When an oxygen interstitial defect in hexagonal Zr$_2$Sn (P6$_3$/mmc) is calculated with DFT-r2SCAN, the single-atom oxygen binding energy in the host is 3.34 eV, the V(host + one O atom) − V(host) is 11.7 Å3 and the change in the cell's net magnetic moment due to a single oxygen interstitial is 0.00 Bohr magnetons.
When interstitial O in Ti4GaGe (P-6m2) is calculated with DFT-r2SCAN, the single-atom oxygen binding energy in the host is 3.56 eV, the V(host + one O atom) − V(host) is 8.1 Å3 and the change in the cell's net magnetic moment due to a single oxygen interstitial is -3.35 Bohr magnetons.
When interstitial O in Ca20Si8O33(CO3)3 (P1) is calculated with BEEF-vdW, the single-atom oxygen binding energy in the host is 0.53 eV, the V(host + one O atom) − V(host) is -7.0 Å3 and the change in the cell's net magnetic moment due to a single oxygen interstitial is 0.00 Bohr magnetons.
When an oxygen interstitial defect in hexagonal Zr$_5$Pb$_4$ (P6$_3$/mcm) is calculated with DFT-r2SCAN, the single-atom oxygen binding energy in the host is 3.25 eV, the V(host + one O atom) − V(host) is 14.0 Å3 and the change in the cell's net magnetic moment due to a single oxygen interstitial is 0.46 Bohr magnetons.
We ran r2SCAN+U on a native oxygen interstitial in tetragonal Ba$_2$SrFe$_2$O$_6$ (I4/mmm) (remark: may include the filling of a band) and found that its single-atom oxygen binding energy in the host is 0.15 eV.
We ran r2SCAN+U on a native oxygen interstitial in tetragonal Ba$_2$SrFe$_2$TiO$_8$ (P4/mmm) (remark: may include the filling of a band) and found that its single-atom oxygen binding energy in the host is 0.27 eV.
We ran DFT-r2SCAN on an oxygen interstitial defect in orthorhombic Hf$_2$As (Pnnm) and found that its single-atom oxygen binding energy in the host is 5.05 eV, its V(host + one O atom) − V(host) is 0.0 Å3 and its change in the cell's net magnetic moment due to a single oxygen interstitial is 0.00 Bohr magnetons.
We ran DFT-r2SCAN on an oxygen interstitial defect in orthorhombic Nb$_{11}$WB$_{12}$ (Amm2) and found that its single-atom oxygen binding energy in the host is -0.30 eV, its V(host + one O atom) − V(host) is 8.0 Å3 and its change in the cell's net magnetic moment due to a single oxygen interstitial is 0.00 Bohr magnetons.
We ran DFT-r2SCAN on an oxygen interstitial defect in hexagonal titanium diboride and found that its single-atom oxygen binding energy in the host is -2.26 eV, its V(host + one O atom) − V(host) is 11.2 Å3 and its change in the cell's net magnetic moment due to a single oxygen interstitial is 0.00 Bohr magnetons.
When a native oxygen interstitial in tetragonal RbBa$_2$VO$_5$ (I4/mcm) is calculated with DFT-r2SCAN, the single-atom oxygen binding energy in the host is 0.62 eV, the V(host + one O atom) − V(host) is 50.1 Å3 and the change in the cell's net magnetic moment due to a single oxygen interstitial is 0.00 Bohr magnetons.
When interstitial O in Ti4SnSb3 (P63/mmc) is calculated with DFT-r2SCAN, the single-atom oxygen binding energy in the host is 2.81 eV, the V(host + one O atom) − V(host) is 3.1 Å3 and the change in the cell's net magnetic moment due to a single oxygen interstitial is 0.14 Bohr magnetons.
When an oxygen interstitial defect in hexagonal Ti$_5$Ge$_4$ (P6$_3$/mcm) is calculated with DFT-r2SCAN, the single-atom oxygen binding energy in the host is 2.00 eV, the V(host + one O atom) − V(host) is 10.2 Å3 and the change in the cell's net magnetic moment due to a single oxygen interstitial is 0.71 Bohr magnetons.
When an oxygen interstitial defect in CrSi2-type niobium digermanide is calculated with DFT-r2SCAN, the single-atom oxygen binding energy in the host is 0.18 eV and the V(host + one O atom) − V(host) is 11.9 Å3.
We ran DFT-r2SCAN on interstitial O in Nb5WOs2 (P3121) and found that its single-atom oxygen binding energy in the host is 1.33 eV, its V(host + one O atom) − V(host) is 8.3 Å3 and its change in the cell's net magnetic moment due to a single oxygen interstitial is 0.00 Bohr magnetons.
We ran DFT-r2SCAN on an oxygen interstitial defect in hexagonal NbCuSi (P$\bar{6}$2m) and found that its single-atom oxygen binding energy in the host is 1.17 eV, its V(host + one O atom) − V(host) is 11.0 Å3 and its change in the cell's net magnetic moment due to a single oxygen interstitial is 0.00 Bohr magnetons.
When interstitial O in Ra3SiO5 (I4/mcm) is calculated with DFT-r2SCAN (remark: may include the filling of a band), the single-atom oxygen binding energy in the host is -2.00 eV.